DFT results

Compound	Space group	Case	Functional	Remark	Result
Ni9Fe2Mn	P4/mmm	under biaxial strain of -0.5% in the (001) plane	GGA-PBE	-	computed energy band gap 0.00 eV
AlBN2	P-6m2	-	HSE	-	computed energy band gap 4.29 eV
Co6TiGe6	P6/mmm	under biaxial strain of -3.6% in the (11-20) plane	GGA-PBEsol	doubtful	E_strain 48.70 meV/atom
Li2SrTa2S7	I4/mmm	-	GGA-PBEsol	-	D_calc 4.837 g/cm3; mean NN distance 2.469 Å; cell parameter a 4.854 Å; c 20.04 Å; average S-site bond length (first coordination sphere) 2.481 Å
Sn3SSeTe	P3m1	-	LDA	doubtful	c44 55.88 GPa; ν_VRH 0.262; polycrystalline longitudinal elastic wave velocity vl 4.120 km s⁻¹; shear sound speed (polycrystalline) 2.341 km s⁻¹; Debye temperature derived from elastic moduli 259.2 K
GeSb2Se2Te2	I-4m2	-	LDA	-	D_calc 6.468 g/cm3; mean NN distance 2.818 Å; cell parameter a 5.816 Å; c 11.07 Å; average of the 6 shortest interatomic distances from the Sb site 2.916 Å
TaNbO5	Pm	-	GGA-PBEsol	-	cell parameter a 3.838 Å; lattice parameter b 3.853 Å; c 6.773 Å; D_calc 6.103 g/cm3; mean NN distance 1.922 Å; β angle of the conventional unit cell 106.0 deg
tetragonal platinum monosulfide	-	+1.8% [110]/[001] shear strain	r²SCAN	-	softest optical mode frequency at q = 0 (negative if unstable) 108.0 1/cm